First-principles data

Formula & Symmetry & Theory & Calculated minimum direct band gap [eV] \\
\hline
Na$_2$O$_2$ & P-62m, No. 189 & B3LYP & 4.60 \\
Ba$_2$ZnSi$_2$O$_7$ & C2/c, No. 15 & r2SCAN+rVV10 & 4.87 \\